r2SCAN+D4 gives Sb2Te3 (space group C2/m) a magnetization M of 0.0 Bohr magnetons per atom.
r2SCAN+U gives LiMg3MoO5 (space group P2) a magnetization M of 0.0 Bohr magnetons per atom.
PBE gives La2O2Te (space group I4/mmm) a magnetization M of 0.0 Bohr magnetons per atom.
PBE predicts that KTaO3 (space group Pm-3m) has a magnetization M of 0.0 Bohr magnetons per atom.
r2SCAN+rVV10 predicts that NiCr2S2Cl4 (space group C2/m) has a magnetization M of 0.0 Bohr magnetons per atom.
r2SCAN+rVV10 gives Tl2TiBr6 (space group P4/mnc) a magnetization M of 0.0 Bohr magnetons per atom.
r2SCAN+U predicts that CoSnO3 (space group R3c) has a magnetization M of 0.0 Bohr magnetons per atom.
r²SCAN gives TiO2 (space group Pbcn) a magnetization M of 0.0 Bohr magnetons per atom.
r²SCAN predicts that double perovskite La2MgHfO6 has a magnetization M of 0.0 Bohr magnetons per atom.
LDA predicts that GdMoC2 (space group Pnma) has a magnetization M of 0.0 Bohr magnetons per atom.
HSE06 gives BaYCuTeSe2 (space group Cmcm) a magnetization M of 0.0 Bohr magnetons per atom.
r²SCAN predicts that Mg2TeSe (space group P-6m2) has a magnetization M of 0.0 Bohr magnetons per atom.
PBE gives Eu2Lu4Zn3Al3 (space group I4/mmm) a magnetization M of 0.0 Bohr magnetons per atom.
PBE gives BaIn2Se4 (space group Cccm) a magnetization M of 0.0 Bohr magnetons per atom.
HSE06 predicts that Na2ZnSe2 (space group Ibam) has a magnetization M of 0.0 Bohr magnetons per atom.
HSE06 predicts that LiSrInP2 (space group I-4m2) has a magnetization M of 0.0 Bohr magnetons per atom.